DFT results

Compound, Symmetry, Functional, Elastic stiffness c13 [GPa], Elastic stiffness c33 [GPa], Elastic stiffness c44 [GPa], Isotropic Poisson ratio (VRH), Longitudinal sound velocity vl (polycrystalline) [km s⁻¹], S-wave velocity of the polycrystalline material [km s⁻¹]
SrMoS4, I41/a, PBEsol, 29.51, 50.21, 12.26, 0.377, 3.885, 1.729